First-principles data

When TlAl3P2Se2 in I-4m2 is calculated with rev-vdW-DF2, the magnetic moment is 0.00 μB per atom.